Simulation summary

| Compound | Space group | Case | Method | Ionization potential [eV] | expt. |
|---|---|---|---|---|---|
| SiO2 | C222_1, No. 20 | (110) face, 13.1 Å thin film | r2SCAN meta-GGA | 7.15 | SiO2 (amorphous): ionisation energy 9.4 eV |